formula & space group & system & theory & mean interatomic distance between calcium and its 8 nearest neighbouring atoms [Å] \\
\hline
orthorhombic Ba2Ca2CdMg3 & Fmmm, orthorhombic & (1,1) superlattice & DFT (r2SCAN) & 3.582 \\